NbCoCuIn [F-43m], (110) surface, 6.5 Å film
functional: HSE
calculated VBM–CBM gap: 0.00 eV

Ba6Zn6Ge3Sn2Si [P-62m]
functional: r²SCAN
mean atomic volume: 28.9 Å3/atom

Hf2NiSi2 [P4/mbm]
functional: HISS
N(E) within ~0.2 eV of EF: 0.258 states/eV per atom

CsAgRuBr5Cl [P1]
functional: r²SCAN
net magnetic moment μ: 0.22 μB/atom

wolframite-type gallium orthoniobate
functional: SevenNet-l3i5 (machine-learned potential)
formation energy from the elements: -2.24 eV per atom

Fe4Pt [I4/m]
functional: HISS
N(E) within ~0.2 eV of EF: 0.383 states/eV per atom
spin polarisation of the electronic states near the Fermi level: -51.83 %
highest spin magnetic moment among all atomic sites: 3.144 Bohr magnetons

NbW3Mo8 [Cmmm], (010) surface, 4.7 Å film
functional: r²SCAN
γ_surf: 3.88 J/m²

Ti4O5 [I4/m]
functional: DFT-LDA
N(E) within ~0.4 eV of EF: 0.504 states/eV per atom

HfZrMoZn [P4mm], (110) surface, 7.1 Å film
functional: r²SCAN+SOC
remark: doubtful
N(E) within ~0.2 eV of EF: 1.021 states/eV per atom

In2Ga3P4Sb [P1], neutral Va_In defect (site 1 of 2), 30-atom simulation cell
functional: HISS
remark: doubtful
net spin magnetization integrated over the cell: 1 Bohr magnetons

CoNiW2P4 [P-3m1], neutral Va_Ni defect, 32-atom simulation cell
functional: HISS
N(E) within ~0.4 eV of EF: 0.220 states/eV per atom

SrMg5Se2S4 [C2]
functional: SCAN+rVV10
remark: doubtful: it includes the strain energy of another functional's geometry
energy relative to the composition-weighted average of SrMg5Se6 and SrMg5S6 in their C2/m forms: 11.18 meV atom⁻¹

disilver carbonate [P-6], Al_C defect (site 1 of 3), 1 out of 6
functional: GGA-PBEsol
ΔE_sub: -1.44 eV

ScCuGa2 [Cmcm], Pt_Cu defect, 1 out of 8
functional: r²SCAN
a: 4.123 angstrom
lattice constant b: 9.696 angstrom
unit-cell parameter c: 6.393 angstrom
average bond length at the dopant site (9 nearest neighbors): 2.680 angstrom
per-atom volume change ΔV/V0: 0.714 %

wolframite-type nickel(II) molybdate(001) surface [P2/c], 9.7 Å slab
functional: BEEF-vdW
remark: not the ground state
E_vac − E_CBM: 6.32 eV

Ti2NiAl3 [P6_3/mmc]
functional: r²SCAN
remark: doubtful
mean atomic volume: 14.8 Å3/atom